Relaxed structures from a DFT study of P on B's site at the As core of the 90° Shockley partial in BAs (F-43m)

They can include metastable forms and reference structures, such as a clean host or a free molecule. Learned potentials proposed many of the starting structures, and made any amorphous part.

The defect in the dipole's cell (As288B287P, charge +1, net moment 1 μB), relaxed in r2SCAN:
576
Lattice="16.5858 -16.6472 0.0114 18.557 16.6472 -0.0169 0 0 13.5337" pbc="T T T"
As 17.338 -14.202 0.026
B 19.25 -13.497 0.026
As 13.306 -11.421 0.013
As 19.154 -11.425 0.018
B 15.252 -10.728 0.017
B 21.07 -10.711 0.011
As 9.287 -8.674 0.012
As 21.031 -8.66 0.009
As 15.207 -8.646 0.013
B 17.16 -7.964 0.013
As 17.17 -5.887 0.013
As 22.959 -5.944 0.001
B 24.899 -5.31 0.009
B 7.259 -5.174 0.01
B 13.259 -5.171 0.009
B 19.128 -5.208 0.01
As 24.903 -3.29 0.014
As 30.618 -3.182 0.005
As 7.191 -3.08 0.004
As 13.335 -3.083 0.01
As 19.204 -3.133 0.012
B 26.811 -2.586 0.024
B 21.166 -2.461 0.007
B 3.22 -2.432 0.027
B 15.345 -2.413 0.012
As 21.36 -0.386 -0.002
As 32.355 -0.358 -0.004
As 15.563 -0.336 0.025
B 23.35 0.247 -0.004
B 17.543 0.35 0.011
B 1.003 0.357 0.039
As 23.751 2.311 0.004
As 17.792 2.424 0.012
As 30.031 2.423 -0.004
As 6.494 2.487 0.008
As 12.066 2.555 0.024
B 19.785 3.111 0.012
B 31.969 3.148 0.002
B 14 3.182 0.01
As 25.87 5.108 0.006
As 14.078 5.235 0.007
As 19.895 5.188 0.009
B 16.021 5.908 0.005
B 21.881 5.862 0.011
B 27.862 5.852 -0.001
As 16.052 7.972 0.005
As 21.911 7.952 0.007
B 23.88 8.643 0.008
B 12.186 8.654 0.007
B 17.995 8.662 0.004
As 12.168 10.7 0.016
As 17.974 10.737 0.003
As 23.862 10.745 0.003
B 14.09 11.402 0.002
B 19.916 11.43 0.003
As 19.838 13.51 0.005
B 15.933 14.193 -0.001
As 2.998 -0.339 0.069
B 6.745 0.391 0.08
B 11.601 0.571 0.296
B 9.948 0.565 0.994
As 9.327 2.542 1.529
As 10.301 -3.005 1.592
B 7.367 5.967 1.645
As 14.425 -14.2 1.714
B 16.35 -13.495 1.717
As 16.244 -11.421 1.71
As 22.042 -11.397 1.695
B 12.302 -10.733 1.708
B 18.177 -10.732 1.708
As 18.132 -8.66 1.705
As 12.257 -8.64 1.699
As 23.929 -8.648 1.678
B 8.294 -7.967 1.707
B 14.223 -7.95 1.707
B 20.069 -7.974 1.702
B 25.876 -7.996 1.694
As 25.863 -5.965 1.701
As 14.23 -5.861 1.708
As 20.074 -5.913 1.702
As 8.291 -5.841 1.697
B 27.787 -5.259 1.721
B 16.207 -5.189 1.707
B 22.015 -5.249 1.696
B 10.279 -5.125 1.651
As 22.065 -3.194 1.699
As 27.746 -3.2 1.737
As 4.245 -3.107 1.72
As 16.284 -3.108 1.712
B 23.999 -2.564 1.703
B 29.661 -2.515 1.707
B 6.203 -2.368 1.73
B 12.379 -2.352 1.685
B 18.267 -2.428 1.707
As 24.19 -0.527 1.698
As 18.451 -0.351 1.709
As 29.65 -0.437 1.682
B 20.435 0.33 1.694
B 14.685 0.366 1.729
B 33.255 0.359 1.699
As 14.899 2.445 1.703
As 20.741 2.398 1.699
As 3.646 2.454 1.712
As 26.981 2.479 1.715
B 16.861 3.127 1.703
B 22.793 3.053 1.699
B 29.001 3.114 1.699
B 5.526 3.193 1.69
B 11.18 3.305 1.684
As 22.867 5.147 1.698
As 16.967 5.202 1.698
As 28.899 5.199 1.694
As 11.205 5.311 1.691
B 24.871 5.81 1.704
B 13.142 5.942 1.694
B 18.931 5.889 1.698
As 24.885 7.94 1.697
As 13.154 7.984 1.697
As 18.968 7.968 1.696
B 15.088 8.666 1.694
B 20.929 8.656 1.696
As 15.066 10.726 1.694
As 20.912 10.743 1.696
B 16.992 11.427 1.693
B 22.867 11.45 1.696
As 16.916 13.499 1.691
B 18.834 14.202 1.694
As 18.633 16.297 1.7
As 12.723 -0.279 1.769
P 27.473 0.213 1.806
B 3.972 0.374 1.773
As 6.036 -0.269 1.869
As 9.845 -0.235 3.027
B 9.4 -2.3 3.293
B 8.355 3.275 3.251
As 8.332 5.3 3.315
As 17.341 -14.2 3.411
B 19.252 -13.492 3.411
As 13.308 -11.423 3.403
As 19.154 -11.424 3.401
B 15.254 -10.729 3.403
B 21.075 -10.724 3.394
As 9.285 -8.676 3.398
As 21.033 -8.667 3.391
As 15.208 -8.648 3.398
B 17.161 -7.966 3.397
B 22.964 -7.986 3.378
B 11.256 -7.947 3.387
As 17.173 -5.889 3.397
As 22.957 -5.948 3.387
As 11.256 -5.829 3.371
B 24.898 -5.318 3.394
B 13.248 -5.156 3.4
B 19.129 -5.208 3.395
B 7.309 -5.115 3.398
As 24.893 -3.302 3.396
As 30.629 -3.183 3.402
As 13.302 -3.06 3.41
As 19.205 -3.135 3.395
As 7.297 -2.977 3.394
B 21.166 -2.463 3.392
B 3.203 -2.436 3.404
B 15.328 -2.406 3.408
As 21.334 -0.387 3.379
As 32.368 -0.357 3.402
As 2.979 -0.341 3.42
As 15.538 -0.33 3.447
B 23.301 0.245 3.374
B 30.408 0.348 3.394
B 1.006 0.358 3.402
B 11.785 0.397 3.445
B 17.537 0.351 3.419
As 23.743 2.306 3.395
As 17.794 2.425 3.396
As 30.033 2.422 3.398
As 12.028 2.485 3.372
As 6.472 2.555 3.397
B 25.874 2.936 3.444
B 13.976 3.146 3.391
B 19.789 3.11 3.388
B 31.972 3.146 3.391
As 25.871 5.099 3.405
As 14.065 5.215 3.385
As 19.898 5.191 3.387
B 27.863 5.848 3.391
B 16.014 5.895 3.387
B 21.887 5.867 3.384
B 10.254 5.971 3.374
As 10.249 7.997 3.383
As 16.047 7.964 3.384
As 21.919 7.963 3.384
B 12.189 8.659 3.385
B 17.992 8.656 3.386
B 23.895 8.661 3.384
As 12.173 10.702 3.392
As 17.971 10.731 3.384
As 23.889 10.777 3.382
B 14.095 11.403 3.386
B 19.911 11.426 3.385
As 19.83 13.504 3.385
B 15.942 14.193 3.386
B 26.79 -2.581 3.463
As 26.422 -0.571 3.748
B 6.924 0.56 3.694
B 8.568 0.553 4.403
As 9.194 2.522 4.929
As 10.288 -3.005 5.042
As 24.16 -0.554 5.032
B 7.374 5.954 5.032
As 14.421 -14.207 5.106
B 16.348 -13.499 5.105
As 16.243 -11.425 5.097
As 22.039 -11.389 5.093
B 12.291 -10.743 5.091
B 18.177 -10.733 5.095
As 18.132 -8.661 5.09
As 23.933 -8.653 5.065
As 12.254 -8.648 5.081
B 8.291 -7.97 5.089
B 14.221 -7.956 5.088
B 20.069 -7.975 5.085
B 25.872 -7.988 5.084
As 25.864 -5.957 5.09
As 14.232 -5.868 5.086
As 20.074 -5.914 5.086
As 8.289 -5.847 5.086
B 27.799 -5.295 5.102
B 16.209 -5.193 5.088
B 22.014 -5.248 5.081
B 10.271 -5.126 5.067
As 27.779 -3.261 5.115
As 22.06 -3.199 5.087
As 4.225 -3.125 5.088
As 16.292 -3.114 5.09
B 23.993 -2.576 5.086
B 29.652 -2.495 5.08
B 6.162 -2.371 5.084
B 18.275 -2.429 5.088
B 12.331 -2.347 5.122
As 18.474 -0.352 5.095
As 29.497 -0.401 5.054
B 20.449 0.335 5.079
B 3.851 0.37 5.128
B 33.28 0.356 5.091
As 27.01 2.325 5.143
As 14.884 2.444 5.092
As 20.736 2.405 5.078
As 3.642 2.46 5.094
B 16.857 3.123 5.085
B 22.769 3.072 5.069
B 28.974 3.091 5.097
B 5.529 3.212 5.093
B 11.131 3.179 5.059
As 11.178 5.239 5.061
As 16.965 5.201 5.081
As 22.858 5.159 5.074
As 28.89 5.178 5.083
B 24.858 5.832 5.082
B 13.122 5.908 5.074
B 18.931 5.885 5.079
As 24.879 7.949 5.074
As 13.144 7.963 5.074
As 18.967 7.964 5.077
B 15.084 8.648 5.074
B 20.927 8.65 5.077
As 15.067 10.708 5.072
As 20.907 10.736 5.076
B 16.993 11.42 5.076
B 22.86 11.437 5.074
As 16.923 13.493 5.076
B 18.843 14.2 5.08
As 18.663 16.298 5.088
As 5.801 -0.288 5.175
As 12.491 -0.256 5.244
B 27.529 0.279 5.247
B 14.565 0.373 5.15
As 8.674 -0.267 6.407
B 9.137 -2.331 6.668
B 23.373 0.289 6.743
B 30.404 0.298 6.743
B 8.351 3.254 6.662
As 8.323 5.283 6.717
As 17.343 -14.202 6.799
B 19.254 -13.495 6.796
As 13.292 -11.438 6.786
As 19.158 -11.422 6.787
B 15.243 -10.735 6.788
B 21.074 -10.705 6.78
As 9.282 -8.681 6.782
As 15.202 -8.652 6.783
As 21.038 -8.651 6.777
B 11.254 -7.963 6.769
B 17.158 -7.966 6.782
B 22.974 -7.968 6.76
As 11.267 -5.853 6.752
As 17.17 -5.888 6.782
As 22.976 -5.921 6.77
B 24.921 -5.269 6.783
B 7.258 -5.173 6.777
B 13.257 -5.174 6.777
B 19.13 -5.205 6.779
As 24.946 -3.223 6.788
As 30.632 -3.21 6.761
As 7.19 -3.08 6.772
As 13.334 -3.085 6.778
As 19.207 -3.129 6.783
B 26.887 -2.594 6.831
B 21.171 -2.452 6.776
B 3.221 -2.433 6.796
B 15.344 -2.414 6.78
As 21.37 -0.376 6.76
As 32.357 -0.37 6.766
As 3.003 -0.339 6.843
As 15.564 -0.336 6.794
B 1.014 0.356 6.817
B 6.745 0.391 6.848
B 17.547 0.35 6.78
As 17.794 2.425 6.777
As 23.735 2.352 6.75
As 30.008 2.373 6.785
As 6.495 2.486 6.776
As 12.066 2.554 6.789
B 25.823 3.001 6.772
B 19.788 3.111 6.773
B 31.949 3.13 6.782
B 14 3.182 6.775
As 25.851 5.119 6.767
As 14.078 5.236 6.771
As 19.895 5.188 6.772
B 27.842 5.841 6.768
B 10.252 5.946 6.75
B 16.022 5.908 6.771
B 21.881 5.862 6.771
As 10.249 7.979 6.756
As 16.052 7.972 6.77
As 21.91 7.952 6.77
B 12.19 8.64 6.768
B 23.879 8.642 6.77
B 17.996 8.66 6.769
As 12.177 10.679 6.776
As 17.975 10.733 6.769
As 23.862 10.744 6.767
B 14.099 11.385 6.758
B 19.917 11.428 6.77
As 19.839 13.507 6.774
B 15.939 14.184 6.763
As 27.155 -0.594 7.056
B 11.601 0.57 7.063
B 9.948 0.564 7.761
As 29.461 -0.537 8.35
As 9.327 2.54 8.296
As 23.929 -8.651 8.445
B 10.277 -5.125 8.418
As 10.3 -3.006 8.358
B 7.367 5.965 8.411
As 14.418 -14.212 8.482
B 16.345 -13.499 8.485
As 16.241 -11.425 8.478
As 22.043 -11.398 8.462
B 12.259 -10.781 8.473
B 18.177 -10.73 8.476
As 12.236 -8.669 8.466
As 18.135 -8.657 8.471
B 8.29 -7.966 8.473
B 14.209 -7.967 8.474
B 20.075 -7.964 8.469
B 25.873 -8.005 8.459
As 25.865 -5.976 8.466
As 14.223 -5.872 8.475
As 20.086 -5.898 8.469
As 8.289 -5.841 8.463
B 27.8 -5.327 8.493
B 16.202 -5.194 8.474
B 22.034 -5.221 8.463
As 27.795 -3.305 8.517
As 22.097 -3.154 8.466
As 4.245 -3.109 8.488
As 16.282 -3.111 8.479
B 29.691 -2.565 8.459
B 24.05 -2.496 8.475
B 6.202 -2.369 8.498
B 12.378 -2.352 8.452
B 18.266 -2.428 8.474
As 18.458 -0.351 8.476
As 24.2 -0.413 8.454
As 12.723 -0.279 8.535
B 20.45 0.336 8.463
B 33.239 0.348 8.466
B 3.975 0.373 8.543
B 14.685 0.368 8.496
As 26.738 2.303 8.5
As 14.9 2.446 8.47
As 20.739 2.405 8.466
As 3.649 2.454 8.48
B 28.878 2.975 8.464
B 16.864 3.128 8.47
B 22.779 3.069 8.465
B 5.527 3.193 8.458
B 11.181 3.304 8.451
As 28.833 5.116 8.458
As 16.968 5.203 8.465
As 22.86 5.158 8.464
As 11.206 5.308 8.457
B 24.861 5.827 8.47
B 13.144 5.938 8.461
B 18.932 5.888 8.465
As 24.88 7.947 8.462
As 13.157 7.977 8.463
As 18.968 7.966 8.463
B 15.089 8.663 8.462
B 20.929 8.653 8.463
As 15.066 10.722 8.462
As 20.911 10.74 8.463
B 16.992 11.422 8.46
B 22.867 11.447 8.463
As 16.914 13.492 8.458
B 18.831 14.199 8.463
As 18.624 16.293 8.472
As 6.037 -0.269 8.638
B 26.168 0.278 8.582
As 9.845 -0.235 9.794
B 8.355 3.273 10.018
B 22.966 -7.982 10.142
As 11.254 -5.833 10.136
B 9.4 -2.3 10.059
As 32.291 -0.374 10.13
B 30.271 0.304 10.118
As 29.984 2.38 10.139
As 12.029 2.485 10.14
B 31.938 3.122 10.144
As 8.332 5.297 10.081
B 10.254 5.966 10.14
As 10.25 7.99 10.148
B 15.933 14.187 10.15
As 17.341 -14.202 10.175
B 19.252 -13.492 10.176
As 13.288 -11.444 10.162
As 19.155 -11.424 10.167
B 15.241 -10.74 10.165
B 21.075 -10.722 10.159
As 9.281 -8.682 10.161
As 15.202 -8.656 10.163
As 21.035 -8.664 10.157
B 11.249 -7.952 10.152
B 17.158 -7.968 10.162
As 17.172 -5.89 10.162
As 22.964 -5.941 10.152
B 24.904 -5.31 10.151
B 13.245 -5.158 10.166
B 19.131 -5.204 10.159
B 7.308 -5.115 10.165
As 24.918 -3.286 10.159
As 30.625 -3.194 10.174
As 13.301 -3.061 10.175
As 19.21 -3.13 10.16
As 7.297 -2.977 10.161
B 26.833 -2.607 10.203
B 21.171 -2.45 10.157
B 3.201 -2.437 10.172
B 15.326 -2.406 10.174
As 21.348 -0.374 10.16
As 2.976 -0.343 10.188
As 15.538 -0.329 10.212
B 23.318 0.285 10.151
B 1.001 0.357 10.168
B 11.785 0.397 10.211
B 17.538 0.352 10.185
As 23.72 2.348 10.183
As 17.795 2.426 10.164
As 6.473 2.554 10.164
B 25.817 3.006 10.204
B 13.977 3.146 10.158
B 19.791 3.112 10.161
As 25.848 5.121 10.179
As 14.065 5.215 10.154
As 19.898 5.192 10.157
B 27.842 5.84 10.154
B 16.014 5.896 10.156
B 21.886 5.868 10.158
As 16.045 7.965 10.155
As 21.918 7.962 10.155
B 12.193 8.641 10.158
B 17.991 8.656 10.155
B 23.894 8.661 10.155
As 12.179 10.675 10.169
As 17.969 10.731 10.153
As 23.889 10.777 10.152
B 14.094 11.395 10.16
B 19.91 11.424 10.153
As 19.827 13.502 10.152
As 26.606 -0.598 10.361
B 6.926 0.559 10.461
B 8.569 0.553 11.17
As 9.194 2.522 11.697
As 23.931 -8.657 11.829
As 12.254 -8.648 11.844
B 20.068 -7.975 11.849
B 25.871 -7.993 11.845
B 22.015 -5.247 11.844
B 10.271 -5.125 11.833
As 22.063 -3.195 11.846
As 10.288 -3.005 11.808
B 24.001 -2.583 11.844
As 24.2 -0.557 11.797
As 29.45 -0.406 11.849
B 33.235 0.354 11.829
B 28.968 3.098 11.84
B 11.131 3.179 11.827
As 11.178 5.239 11.829
As 16.965 5.201 11.849
As 28.888 5.182 11.839
B 13.122 5.907 11.846
B 18.931 5.885 11.849
B 7.373 5.951 11.796
As 18.966 7.964 11.846
B 20.927 8.65 11.847
B 15.082 8.652 11.848
As 15.063 10.714 11.848
As 20.907 10.735 11.844
B 16.989 11.423 11.845
B 22.86 11.437 11.843
As 16.916 13.498 11.843
B 18.837 14.201 11.845
As 18.639 16.295 11.841
As 14.411 -14.208 11.855
B 16.342 -13.503 11.863
As 16.239 -11.427 11.859
As 22.038 -11.391 11.859
B 12.29 -10.742 11.852
B 18.174 -10.735 11.858
As 18.13 -8.662 11.854
B 8.291 -7.969 11.854
B 14.22 -7.956 11.852
As 25.86 -5.966 11.851
As 14.232 -5.868 11.851
As 20.074 -5.913 11.85
As 8.289 -5.847 11.852
B 27.795 -5.3 11.866
B 16.209 -5.193 11.853
As 27.768 -3.267 11.883
As 4.225 -3.125 11.855
As 16.292 -3.114 11.855
B 29.637 -2.493 11.857
B 6.162 -2.372 11.851
B 18.275 -2.428 11.853
B 12.331 -2.347 11.888
As 18.473 -0.351 11.861
As 5.801 -0.288 11.942
B 20.445 0.336 11.852
B 27.521 0.297 11.892
B 3.852 0.37 11.892
B 14.565 0.374 11.916
As 27.006 2.336 11.851
As 14.883 2.445 11.86
As 20.734 2.406 11.858
As 3.641 2.46 11.859
B 16.857 3.123 11.853
B 22.767 3.073 11.865
B 5.529 3.211 11.859
As 22.858 5.16 11.856
B 24.856 5.836 11.857
As 13.144 7.961 11.85
As 24.879 7.952 11.851
As 12.49 -0.256 12.01
As 8.675 -0.267 13.174
B 9.138 -2.331 13.434
B 8.351 3.255 13.428
B 11.261 -7.957 13.534
B 22.964 -7.983 13.524
As 11.269 -5.85 13.517
As 26.485 -0.559 13.458
B 30.399 0.35 13.498
B 25.871 2.953 13.522
As 8.323 5.284 13.484
B 10.252 5.95 13.518
As 10.248 7.983 13.523
